surface reaction Mo(PF3)3_ads → Mo(PF3)2_ads + PF3_ads over Mo(110) by rev-vdW-DF2 (remark: the saddle is mainly another motion than the bond's breaking) -> Mo-F distance in the transition state (breaking bond) 3.57 Å, magnitude of the transition state's imaginary frequency (rigid slab) 20 cm-1, net Bader charge on the adsorbate in the transition state -0.75 e, zero-point correction to the forward barrier 0.00 eV
the reaction MoF2* → MoF* + F* on Si-terminated Mo3Si(110) by rev-vdW-DF2 -> Mo-F distance in the transition state (breaking bond) 1.99 Å, magnitude of the transition state's imaginary frequency (rigid slab) 104 cm-1, net Bader charge on the adsorbate in the transition state -0.23 e, zero-point correction to the forward barrier -0.01 eV
Langmuir–Hinshelwood reaction between Mo(NH)F2* and H* giving Mo(NH)F* and HF* on Mo/N-terminated beta-Mo2N(001) by rev-vdW-DF2 -> Mo-F distance in the transition state (breaking bond) 3.45 Å, F-H distance in the transition state (forming bond) 1.16 Å, magnitude of the transition state's imaginary frequency (rigid slab) 671 cm-1, net Bader charge on the adsorbate in the transition state -1.09 e, zero-point correction to the forward barrier -0.07 eV
elementary step MoF6* → MoF5* + F* on the Si termination of tetragonal MoSi2(112) at 7.3 nm⁻² H precoverage, surface cell area 1.24 nm² by rev-vdW-DF2 (remark: the surface itself rearranges; the layer rearranges into a higher form than its reference, and a lower one may exist; the saddle is mainly another motion than the bond's breaking) -> Mo-F distance in the transition state (breaking bond) 3.35 Å, magnitude of the transition state's imaginary frequency (rigid slab) 25 cm-1, net Bader charge on the adsorbate in the transition state -1.62 e